First-principles data

Q: What does DFT-LDA give for a two-dimensional crystal of GeSn₂S₃Se₃ in Cm, no. 8 (1 layer) (remark: doubtful)?
A: The ionisation energy is 6.1 eV.

Task: estimate the rev-vdW-DF2 result for a two-dimensional crystal of HfSTe in P3m1, no. 156 (4 layers).
Answer: cleavage energy Ecl 0.4 J m⁻²

Task: estimate the r2SCAN meta-GGA result for the (001) face of W₂MoSi₆ (tungsten molybdenum silicide) in C222, no. 21 (13.3 Å film) (remark: doubtful: it includes the strain energy of another functional's geometry).
Answer: specific surface energy 2.1 J m⁻²

Q: What does DFT (PBEsol) give for V_{C}× in magnesite (MgCO₃) in R3̄c, no. 167 (30-atom cell, from the pure elements)?
A: The defect formation enthalpy ΔHf is 10.3 eV.

Q: What does DFT (PBEsol) give for PdNiSi₂ (palladium nickel silicide) in Pmn2₁, no. 31?
A: The electronic density of states near the Fermi level (within about 0.4 eV) is 0.306 states/eV per atom.

Task: estimate the r2SCAN meta-GGA result for the (112̄0) face of intermetallic CaEu in P6̄m2, no. 187 (11.7 Å film).
Answer: net magnetization 4.1 μB per atom

Task: estimate the DFT (PBE) result for the (100) surface of RuFe2 in Fmmm (4.3 Å film).
Answer: vacuum work function 4.0 eV

Task: estimate the DFT (PBEsol) result for GeTiO₄ in Cmmm, no. 65.
Answer: lattice parameter along the a axis 6.405 Å, b-axis length 6.431 Å, c lattice constant 2.893 Å, crystal density 5.142 g/cc, mean distance to the closest neighbouring atom 1.913 Å and minimum distance between any two atoms 1.898 Å

Task: estimate the DFT (PBEsol) result for the (10-10) surface of CoCu in P-3m1 (6.4 Å film).
Answer: mean distance to the closest neighbouring atom 2.410 Å, distance between the top and bottom atomic planes of the slab 4.875 Å and minimum distance between any two atoms 2.350 Å

Q: What does DFT (PBE) give for the (001) face of intermetallic Mn₂Ru₃ in Immm, no. 71 (6.6 Å film) (remark: not the ground state)?
A: The mean distance to the closest neighbouring atom is 2.540 Å, the distance between the top and bottom atomic planes of the slab is 5.084 Å and the minimum distance between any two atoms is 2.540 Å.

Task: estimate the HSE06@PBE result for BaSr₂Sn₃O₉ (barium strontium tin oxide) in P3̄m1, no. 164.
Answer: computed band gap 2.5 eV

Q: What does AM05 give for Al₃GaTe₄ (aluminum gallium telluride) in I4̄2m, no. 121?
A: The volume is 27 Å³/atom.